* Ni(tmeda)Cl2 + NH2 → Ni(CH3N(CH2)CH2CH2N(CH3)CH3)Cl2 + NH3 (gas-phase abstraction), tmeda: tetramethylethylenediamine: ωB97X-D3(BJ) C-H distance (reacting bond in the first reactant) 1.10 Å, C-H Mayer bond order (reacting bond in the first reactant) 0.94, Hirshfeld charge on the Ni in the first reactant 0.28 e, Hirshfeld charge on the C at the reaction site in the first reactant -0.06 e
* NH* dissociation into H* and N* on Mo(321) with 14.4 preadsorbed NH per nm², 1.11 nm² cell: harmonic transition-state theory on optB88-vdW//rev-vdW-DF2 (remark: the same calculation in rev-vdW-DF2 missed its lab check on clean surfaces' barriers; the layer rearranges into a higher form than its reference, and a lower one may exist; the search may have missed a lower arrangement of the layer) log10 of the forward rate constant in s⁻¹ (200 °C) 4.3, log10 of the forward rate constant in s⁻¹ (300 °C) 5.8, log10 of the forward rate constant in s⁻¹ (400 °C) 6.9, log10 of the backward rate constant in s⁻¹ (300 °C, per site at unit coverages) 0.8
* elementary step Al(Me-amd)(C2H5)* → Al(C2H5)* + Me-amd* on the Al-terminated NiAl(100) surface, Me-amd: N,N'-dimethylacetamidinate: r2SCAN+rVV10//rev-vdW-DF2 (remark: the same calculation in rev-vdW-DF2 missed its lab check) activation barrier from the adsorbed reactant 0.89 eV
* the gas-phase protolysis Ti(CH3)Cl3 + (CH3)3CNH2 → Ti((CH3)3CNH)(CH3)Cl2 + HCl: ωB97X-D3(BJ) activation entropy at 298 K and 1 bar (from separated reactants, singlet path) -169.3 J/(mol K), zero-point contribution to the activation enthalpy (from separated reactants, singlet path) -12.7 kJ/mol
* gallium nitride, Cd_Ga-B_Ga pair, charge 0, spin 1/2, about C1 symmetry, nucleus: B with 4 N at 1.61 to 1.67 Å, part of the defect, 1.61 Å from the atom with the most spin: r2SCAN on HSE06 geometries net spin on the atom (in its Voronoi cell) -0.012 electrons
* uncoated hexagonal La2O3 (0001), ordered monolayer of the sulfonic acid C8H18O3S (R-SO3H → RSO3* + H*, R = octyl, H* on a surface anion), 3.74 molecules per nm², 2 per cell: rev-vdW-DF2 (remark: this kind of calculation missed its lab check; includes a rearrangement of the surface) monolayer thickness (from the uncoated surface's top atom to the molecules', not counting H) 9.5 Å
* β-Si3N4 in P63/m, interstitial O next to interstitial O, net spin 0 μB at charge 0 and 1 μB at charge -1, in a metastable form at charge 0: HISS (remark: such values missed their lab check) emission width at 0 K (electron capture at charge 0) 0.62 eV
* reaction Ta((CH3)3CN)(N(CH3)2)2(NH2)* → Ta((CH3)3CN)(N(CH3)2)2(NH)* + H* on N-terminated ε-TaN(10-11): r2SCAN+rVV10//rev-vdW-DF2 (remark: the same calculation in rev-vdW-DF2 missed its lab check) activation barrier from the adsorbed reactant 1.10 eV
* 4H-silicon carbide, N_i-Si_C pair, 4H polytype, charge +1, C1 symmetry, atom: the defect's N, with 3 Si as neighbours: r2SCAN single-atom (Einstein) wavenumber (stiffest axis, with all other atoms held) 1029 cm-1, single-atom (Einstein) wavenumber (middle axis, with all other atoms held) 757 cm-1, single-atom (Einstein) wavenumber (softest axis, with all other atoms held) 346 cm-1
* the reaction CH3CCHC* → CH2CCHC* + H* on Sc/Si-terminated ScSi(010) (axes c < a < b): r2SCAN+rVV10//rev-vdW-DF2 (remark: not checked against measurements) reaction energy (each species adsorbed separately) 0.50 eV
* Rh(acac)(cod) adsorbed on Rh(111) precovered with 23.5 B per nm², 1.57 nm² cell, acac: acetylacetonate, cod: 1,5-cyclooctadiene: optB88-vdW//rev-vdW-DF2 (remark: the same calculation in rev-vdW-DF2 missed its lab check on clean surfaces; the surface itself rearranges; an adsorbed state may be short-lived; the layer has a lower arrangement that the search missed; the search may have missed a lower arrangement of the layer; it binds differently on the clean surface) change in adsorption energy from the clean surface (positive if weaker) 0.00 eV
* amorphous In-Ga-Zn-O (In:Ga:Zn = 2:3:1), O atom (bonded to 2 In and 1 Ga; to 3 In and 1 Ga without the defect; 2.95 Å from the defect) at interstitial H (charge +1; as a hydroxyl; nearest metals Ga at 2.4 Å, Ga at 2.5 Å, In at 2.7 Å, Ga at 2.9 Å and Ga at 3.0 Å): LAK on r2SCAN geometries (remark: such values missed their lab check; a learned potential made the glass) quadrupole coupling C_Q of ¹⁷O 3.07 MHz
* β-ZrF4(100) with one added ZrF4 unit, added Zr atom (originally bonded to 6 F) carrying 4 Br (the surface has 4 F fewer), 1.54 nm² cell: r2SCAN+rVV10 (remark: a state may be metastable) Bader charge of the Zr atom 2.37 e, total Bader charge of the ligands -2.15 e, outward displacement of the Zr atom 0.84 Å, length of the Zr atom's shortest bond to the surface 2.19 Å, number of the Zr atom's remaining bonds to the surface 2
* pristine monoclinic HfO2(001), surface O atom (bonded to 2 Hf, and to Si of the adsorbate; 0.1 Å above the adsorbate-free surface's top heavy atom) beside reacted SiF4 (split into F3Si (on Hf and O) and F (on Hf)), coverage 0.95 per nm²: PBEsol ΔSCF on r2SCAN+rVV10 geometries (remark: its lab check passed, but had no case like this; the surface is metastable, as it has a lower form; other products may be lower) core-level O 1s binding energy (from the vacuum level of the adsorbate-free surface, calibrated to one measured line) 538.06 eV, core-level O 1s binding-energy shift (relative to the substrate's own line) 1.87 eV
* zinc-blende SiGe, V_Si-Sn_Ge pair, an ordered alloy, charge 0, spin 1, about C3v symmetry, nucleus: Ge with 4 Si at 2.40 to 2.44 Å, 4.04 Å from the atom with the most spin, mean of 3 alike: r2SCAN on HSE06 geometries (remark: the ground state is unsure; probably depends on the cell's size; the isotropic part lacks core polarization) isotropic ⁷³Ge hyperfine coupling a -2.67 MHz, axial ⁷³Ge hyperfine coupling b (A∥ = a + 2b) -0.66 MHz
* rutile TiO2 with 2 Al_Ti and 1 V_O per 8-f.u. cell, lowest arrangement found, (101) film strained 50% of the way to the lattice of RuO2, space group P1: PBEsol (remark: not checked against measurements; the film keeps a shear from its dopants' order) strain imposed on the film's plane through the basal lattice constant (positive if tensile) -0.90 %, strain imposed on the film's plane through lattice constant c (positive if tensile) 2.48 %
* the reaction HCOOH* → CHOH* + O* on Ir(111) precovered with 3.9 CO per nm², 1.03 nm² cell: r2SCAN+rVV10//rev-vdW-DF2 (remark: not checked against measurements) reaction energy (each species adsorbed separately) 0.28 eV
* uncovered Co(0001) surface, reaction NMe2* → NMe* + CH3* (ligand's decomposition on a metal; following HNMe2 → NMe2* + H), 0.84 nm² cell: transition-state theory on RPBE//r2SCAN+rVV10 (remark: not checked against measurements) log10 of the rate constant of crossing the barrier in s⁻¹ (100 °C) -4.4, log10 of the rate constant of crossing the barrier in s⁻¹ (200 °C) -0.6, log10 of the rate constant of crossing the barrier in s⁻¹ (300 °C) 1.8, log10 of the rate constant of crossing the barrier in s⁻¹ (400 °C) 3.5
* wz-ZnS with a cation-site Mg concentration of 8.33%, stress-free, one quasi-random Zn44Mg4S48 cell, uniform polarization reversal through the layered hexagonal structure: LDA spontaneous polarization (half the charge switched along c) 65.2 μC/cm²
* orthorhombic zirconium disilicide in Cmcm, no. 63, He_i migration, in the slowest direction, along [010]: r2SCAN+rVV10 + harmonic transition-state theory on rescaled r2SCAN geometries and vibrations (remark: not checked against measurements; most of the impurity would be trapped at vacancies, so a measured diffusivity would be lower; reaching this path from the most stable site may cost more) log10 of the diffusivity in m²/s (100 °C) -31.4, log10 of the diffusivity in m²/s (400 °C) -19.8, log10 of the diffusivity in m²/s (800 °C) -14.5, activation energy of diffusion (Arrhenius slope at 400 °C) 1.92 eV, log10 of the diffusion prefactor D0 in m²/s (400 °C) -5.4
* antiparallel bilayer of CdI2-type ZnBr2 on SnS2 sliding from AbC AcB to AbC BaC stacking, sites lettered from the bottom, anions in capitals, strained to a common lattice: HSE06-D3(BJ) on r2SCAN+rVV10 geometries (remark: not checked against measurements) change in the electrostatic potential step (vacuum above minus below) -6.5 mV, switchable 2D polarization (half the magnitude of the change in the vertical dipole per area) 0.029 pC/m
* single iridium adatom at an A-type step, with its square microfacet, on Hf(0001): transition-state theory on RPBE with PBEsol's prefactor (remark: the same calculation in r2SCAN+rVV10 missed its lab check on barriers; the slab's magnetism may be an artefact; the prefactor is assumed, and may be tenfold off) rate per path of descending the step by exchange (25 °C) 0.10 s⁻¹, rate per path of descending the step by exchange (100 °C) 51 s⁻¹, rate per path of descending the step by exchange (250 °C) 61000 s⁻¹, rate per path of descending the step by exchange (400 °C) 3.1e+06 s⁻¹
* the aqueous conversion of [Cu(H2P2O7)(H2O)2]⁻ (distorted T-shaped, singlet, ligand bound by 1 phosphoryl O, protonated at phosphoryl O ×2) to [Cu(H2P2O7)(H2O)3]⁻ (tetrahedral, singlet, ligand bound by 1 phosphoryl O, protonated at phosphoryl O ×2), balanced by liquid water; ligand, in any protonation state: pyrophosphate: r2SCAN-D4/SMD//B3LYP-D4 with no outer waters (remark: not checked against measurements) standard Gibbs energy change at 25 °C 10.6 kJ/mol
* magnesium oxide, Ti_Mg-Sc_Mg pair, in its lowest form at each charge: HSE06 (remark: the pair may not be bound; the supercell may bias an open shell's anisotropy; not checked against measurements) transition level above the valence band top at a hydrostatic volume change of -1.5% (+2/+1) 4.325 eV, transition level above the valence band top at a hydrostatic volume change of +1.5% (+2/+1) 4.343 eV, transition level above the valence band top at -2% biaxial strain in the (001) plane in the most favourable orientation (+2/+1) 4.289 eV, transition level above the valence band top at +2% biaxial strain in the (001) plane in the most favourable orientation (+2/+1) 4.356 eV, transition level above the valence band top at -1% strain under uniaxial stress along [110] in the most favourable orientation (+2/+1) 4.280 eV, transition level above the valence band top at +1% strain under uniaxial stress along [110] in the most favourable orientation (+2/+1) 4.287 eV